amorphous oxide of In and Zn in the atomic ratio 2:1, 48 In atoms, undefected host, quenched structure no. 4 by r2SCAN (remark: not checked against measurements; a learned potential made the glass) -> mean initial-state 1s binding energy of the 25 In atoms bound to 5 O minus that of all In atoms 0.04 eV, mean initial-state 1s binding energy of the 20 In atoms bound to 6 O minus that of all In atoms -0.07 eV
amorphous In-Ga-Zn oxide (In:Ga:Zn = 1:4:1), 12 In atoms, defect-free, quenched sample 8 by r2SCAN (remark: not checked against measurements; a learned potential made the glass) -> mean initial-state 1s binding energy of the 3 In atoms bound to 5 O minus that of all In atoms -0.12 eV, mean initial-state 1s binding energy of the 7 In atoms bound to 6 O minus that of all In atoms -0.07 eV